monoclinic HfO2 (space group P21/c), Al on Hf's site next to Ta on Hf's site, charge +1, spin 1/2, about C1 symmetry, nucleus: Ta with 7 O at 1.95 to 2.24 Å, part of the defect, 4.04 Å from the atom with the most spin
functional: HSE06
remark: transition-metal guests' couplings missed their lab check; a lower, rearranged state exists; the PAW potential made test molecules' isotropic parts too large; the isotropic part lacks core polarization; in a test radical the isotropic part was over 25% off the all-electron value
isotropic hyperfine interaction parameter for tantalum-181: 0.94 MHz

ordered Hf₀.₅Zr₀.₅O₂ (space group Pc, No. 7), yttrium replacing hafnium paired with tantalum replacing hafnium, polar orthorhombic phase, Hf and Zr in alternate (001) planes, charge +1, spin 1/2, about C1 symmetry, nucleus: Ta with 7 O at 1.93 to 2.20 Å, part of the defect, 4.32 Å from the atom with the most spin
functional: PBEsol on HSE06 geometries
remark: transition-metal guests' couplings missed their lab check; a lower, rearranged state exists; the PAW potential made test molecules' isotropic parts too large; the isotropic part lacks core polarization
isotropic hyperfine interaction parameter for tantalum-181: -0.68 MHz

rutile SnO₂, tantalum replacing tin paired with aluminum replacing tin, charge +1, spin 1/2, about Cs symmetry, nucleus: Ta with 6 O at 1.92 to 2.06 Å, part of the defect, 4.7 Å from the atom with the most spin
functional: HSE06
remark: transition-metal guests' couplings missed their lab check; the PAW potential made test molecules' isotropic parts too large; the isotropic part lacks core polarization; in a test radical the isotropic part was over 25% off the all-electron value
isotropic hyperfine interaction parameter for tantalum-181: -0.57 MHz